Compound; Symmetry; Theory; Nearest-neighbour bond length d(Ni–P) [Å]; Nearest-neighbour bond length d(Ni–Ge) [Å]; Nearest-neighbour bond length d(Ca–Ni) [Å]
CaNi2GeP; I4mm; r2SCAN; 2.25; 2.35; 3.06